Computed values

Crystal; Space group; Case; Method; Remark; Result
Ag2Mg10Ba; #69; (111) facet; r²SCAN; -; γ_surf 0.73 J/m^2
CrNb4Si3; #140; -; r²SCAN; -; "ρ_calc 6.89 g/cm³; formation energy ΔE_cp relative to the most competing phases 2 meV atom⁻¹; atomization energy per atom 6.02 eV per atom; density of states at the Fermi level 0.40 per eV per atom"
BeZnTe2; #122; -; MPB, on r2SCAN with the gap of HSE06; -; lower wavelength bound of a waveguide's anomalous-dispersion regime 673 nm
scheelite-type yttrium orthoarsenate; -; -; HSE06; -; "theoretical min. direct gap 6.14 eV; theoretical E_gap with SO coupling 6.13 eV"
Zr2Sc3Si3; #193; -; r²SCAN; -; "ρ_calc 4.24 g/cm³; formation energy ΔE_cp relative to the most competing phases 50 meV atom⁻¹; atomization energy per atom 5.47 eV per atom; density of states at the Fermi level 0.84 per eV per atom"
ZnSe; P6222; -; AMSET without the carriers' screening of phonons (r2SCAN's bands fitted to HSE06's, with spin-orbit coupling); -; "AMSET electron drift mobility at T = 600 K 164 cm²/Vs; AMSET power factor at 600 K and optimal electron doping 4.4 μW/(cm K²); S (AMSET, n_e = 10¹⁹ cm⁻³, T = 600 K) -140 uV/K; maximum n-type thermoelectric figure of merit at 600 K for an assumed κ_L 0.21; μ_e (AMSET, 600 K, second-best axis) 159 cm²/Vs; Fröhlich scattering rate for electrons in the pristine material at 600 K 81.9 per ps"
InTc2Zr3; #123; -; r²SCAN; -; "G-modulus 60 GPa; Young modulus 157 GPa"
CaCu2Ga3; P6/mmm; -; r2SCAN, for the best-conducting or the mean polarisation; above a zero of ε1 at 1.06 eV that is too damped to count; energy of the first plasmon for the polarisation of highest conductivity or averaged over polarisations 13.89 eV
M'-dysprosium orthotantalate; -; -; HSE06; -; "ρ_calc 9.22 g/cm³; formation energy ΔE_cp relative to the most competing phases -64 meV atom⁻¹"
chromic bromide (CrBr3); #193; -; r2SCAN+U+rVV10; -; "r2SCAN+U BTE 4ph share of heat-carrying phonon scattering at room temperature 24.4 %; phonon mean free path at 50% cumulative lattice thermal conductivity at room temperature (BTE, r2SCAN+U) 27.8 nm"
GaZnAsS; #160; temperature: 300; HSE06; -; HSE06 κ_ph(300 K) along the crystallographic c axis from the Peierls–Boltzmann equation 19.62 W/mK
LiGeBO4; #82; (211) facet; r²SCAN; may be polar; γ_surf 1.51 J/m^2
Ag3SbTe4; I-42m; -; r2SCAN+rVV10; -; "ρ_calc 6.10 g/cm³; formation energy ΔE_cp relative to the most competing phases 81 meV atom⁻¹; atomization energy per atom 2.80 eV per atom; density of states at the Fermi level 0.12 per eV per atom"
GaTmO3; #185; -; HSE06; 4f levels left out; theoretical band gap E_g 4.75 eV
Zr4HfN4; #87; -; r²SCAN; -; "percentage of the positive CTE contribution offset by negative-Grüneisen modes at room temperature (r2SCAN) 0.00 %; r2SCAN full-QHA average linear CTE at room temperature 6.4 ppm/K; mean thermal pressure coefficient over 300–1000 K (r2SCAN) 4.77 MPa/K"
CeMn4Al8; I4/mmm; -; r²SCAN; -; "largest atomic magnetic moment 2.89 Bohr magnetons; magnetization 0.00 T; magnitude of the spin polarisation of the Fermi-level density of states 0.00 %"
YMoB3; P21/m; (11-2) surface; r²SCAN; -; E_vac − E_F 3.60 eV
La3V2N6; I4/mmm; -; r²SCAN; -; "ρ_calc 6.58 g/cm³; formation energy ΔE_cp relative to the most competing phases -140 meV atom⁻¹; atomization energy per atom 6.07 eV per atom; density of states at the Fermi level 0.25 per eV per atom"
K2Mg2O3; P21/c; -; r²SCAN; -; incompressibility 75 GPa
TaHfC2; #166; -; r2SCAN, for the best-conducting or the mean polarisation; above a zero of ε1 at 1.97 eV that is too damped to count; energy of the first plasmon for the polarisation of highest conductivity or averaged over polarisations 22.50 eV
BiTbO3; #161; -; HSE06; -; "ρ_calc 8.32 g/cm³; formation energy ΔE_cp relative to the most competing phases 72 meV atom⁻¹"
SnSc2Te4; #12; -; HSE06 with independent particles, at long wavelengths; -; "zero-frequency IPA birefringence from the HSE06 band structure 0.186; HSE06 independent-particle refractive index in the long-wavelength limit 3.40"
GaHg2CuS4; #82; temperature: 300, mass of: Hg, mass: 66.0; Boltzmann equation in the hybrid HSE06, with Hg's mass set to 66; -; "relative coherence contribution to the lattice thermal conductivity at room temperature (BTE, HSE06, mass of one element modified) 5.00 %; 4ph share of the total scattering rate of heat-carrying phonons at room temperature (HSE06 phonon BTE, mass substitution on one element) 29.0 %; 50% heat accumulation mean free path Λ_50 at room temperature from the Boltzmann transport equation (HSE06, mass substitution on one element) 100.1 nm; κ_lat(300 K) along the a axis from the BTE with HSE06 force constants and mass substitution on one element 2.99 W/mK; κ_L along b at room temperature (BTE, HSE06, one element's mass modified) 2.99 W/mK; κ_lat,c (300 K, BTE, HSE06, mass substitution on one element) 2.91 W/mK"
Bi4RbSe7; #12; -; strained cells' levels (r2SCAN, without spin-orbit coupling); -; hole deformation potential 1.6 eV